Calculated properties

Calculations on TiMn2B4 [Immm, no. 71] with DFT (r2SCAN) yield a magnetic polarization J of 0.90 T and an electron spin polarisation at εF of -2 %.
Calculations on HfZnGa [P-6m2, no. 187] with DFT (r2SCAN) yield a Zn quadrupolar coupling magnitude of 5.19 MHz, a position of the highest-frequency peak in the zinc NQR spectrum of 1.56 MHz, a Vzz(Ga) of 5.58 ×10²¹ V/m², a Ga-site field-gradient asymmetry parameter of 0.00, a Ga quadrupolar coupling magnitude of 23.1 MHz and a position of the highest-frequency peak in the gallium NQR spectrum of 11.5 MHz.
Calculations on RuPd7Pt4 [P-3m1] with DFT (r2SCAN) yield a ρλ product along the least favorable axis of 13.2 ×10⁻¹⁶ Ω m² and a transport spin polarization Pt of -1 %.
With r²SCAN with spin–orbit coupling, we obtain for ordered Cs0.5Rb2K0.5Sb [P-6m2, no. 187] a valence-band spin-splitting energy of 110 meV and a conduction-band spin splitting of 0.00 meV.